Calculated properties

- Si dangling bond back-bonded to two Si and one O near the HfO$_2$/Si(001) interface, 0.4 Å into the Si from interface 1, the upper (001) face of Si against HfO2, total charge 0, reaction: Si-H + H2O → Si-OH + H2: DFT (r2SCAN) (remark: one path at one site in one model; not checked against measurements) final-state energy minus the summed energies of the separate neutral passivated site and gas-phase H$_2$O molecule -0.76 eV